First-principles data

At the r2SCAN+D3(BJ) level, a 2D sheet of thorium tritelluride [P2₁/m, #11] (2 layers) shows a cleavage energy of 0.30 J/m².
At the PET-MAD-S 1.6+D3(BJ) (machine-learned potential) level, a 2D sheet of ordered Mo₀.₅W₀.₅S₂ [C2/m, #12] (2 layers) shows a cleavage energy of 0.51 J/m².
At the PET-MAD-S 1.6+D3(BJ) (machine-learned potential) level, a sheet of β-GaS [P63/mmc] (4 layers) shows a cleavage energy of 0.31 J/m².
According to PBE+D3(BJ), a 2D sheet of ordered BiSbSe₁.₅Te₁.₅ [Pm, #6] (2 layers) has a cleavage energy of 0.46 J/m².